TiSiO4 (P2), -2.4% uniaxial strain along [010] / DFT (PBEsol) (remark: doubtful) / hole mass (harmonic mean over directions) 2.000 m_e
ordered Sr$_{0.5}$Ba$_{0.5}$TiO$_3$ (P4/mmm, no. 123) / DFT (PBEsol) (remark: doubtful) / hole mass (harmonic mean over directions) 1.150 m_e
Sr2SnGeF8 (P4mm) / vdW-DF-C09 (remark: doubtful) / hole mass (harmonic mean over directions) 5.834 m_e
TlCl (Cmcm) / DFT (PBEsol) / hole mass (harmonic mean over directions) 0.449 m_e; vs experiment: TlCl (CsCl structure, Pm-3m): hole mass = 0.98 m_e (along perpendicular, polaron mass, X point)
Sc2InAlO6 (P-6m2), at 16 GPa / DFT (LDA) (remark: doubtful) / hole mass (harmonic mean over directions) 1.112 m_e
Zn3SeTe2 (P3m1) / DFT (PBEsol) / hole mass (harmonic mean over directions) 0.227 m_e
ordered Sc$_{0.375}$In$_{0.25}$Al$_{0.375}$N (Cm, no. 8), +0.75% biaxial strain parallel to (010) / DFT (PBE) / hole mass (harmonic mean over directions) 0.508 m_e / energy relative to the unstrained cell 1.048 meV/atom / mean in-plane stress, positive in tension 2.188 GPa
SnHfZrPb$_3$O$_9$ (Pm, no. 6) / revPBE / hole mass (harmonic mean over directions) 0.796 m_e